First-principles data

crystal  symmetry  case  theory  remark  ΔE<sub>sub</sub> [eV]
Ge<sub>3</sub>Si<sub>3</sub>N<sub>8</sub>  R3  O substituting for N (O<sub>N</sub>) (next to 3 Ge), 1 of 16 replaced  MACE-MPA-0 (machine-learned potential)  -  -1.98
AlCuSi<sub>2</sub>O<sub>6</sub>  C2/c  Ge substituting for Al (Ge<sub>Al</sub>), 1 of 4 replaced  AM05  doubtful: it includes the strain energy of another functional's geometry  5.42
MgAl2O4  R3m  Si substituting for Al (4-fold site), 1 in 8  PET-OMat-S (machine-learned potential)  -  3.71
AlB2-type niobium diboride  P6/mmm  Hf substituting for Nb (Hf<sub>Nb</sub>), biaxial ε<sub>∥</sub> = +1.2% on (0001), doping level 1/8  DFT-PBEsol  -  -0.90
TlCsClBr  P4mm  Cd substituting for Tl (Cd<sub>Tl</sub>), 1 of 8 replaced  DFT-PBE  doubtful  1.43
TaBiN<sub>2</sub>S  P-6m2  Cd substituting for Bi (Cd<sub>Bi</sub>), 1 of 6 replaced  DFT-r2SCAN  -  -0.60
WSiGe  Cmmm  Ga substituting for Si, 1 in 12  PET-OMat-S (machine-learned potential)  -  0.40
AlGa<sub>3</sub>N<sub>2</sub>P<sub>2</sub>  Cm  O substituting for N (O<sub>N</sub>) (next to 4 Ga), 1 of 8 replaced  DFT-PBEsol  -  -1.43
GeSi<sub>4</sub>C  P3m1  As substituting for Ge (As<sub>Ge</sub>), biaxially strained by -2% in the ordered crystal's own (0001) plane, 1 out of 4  DFT-PBE  doubtful: it includes the strain energy of another functional's geometry  0.02
Ge<sub>2</sub>SSe  Pmn2<sub>1</sub>  Al substituting for Ge (Al<sub>Ge</sub>) (next to 3 S), 1 of 16 replaced  DFT-r2SCAN  doubtful: it includes the strain energy of another functional's geometry  -0.13
HgCaGeSb<sub>2</sub>  P-6m2  Na substituting for Ca (Na<sub>Ca</sub>), 1 of 6 replaced  DFT-r2SCAN  -  1.08
WNb<sub>2</sub>CN<sub>2</sub>  Amm2  Ta substituting for Nb (Ta<sub>Nb</sub>) (next to 2 C and 4 N), 1 of 10 replaced  r²SCAN+SOC  doubtful: it includes the strain energy of another functional's geometry  -0.03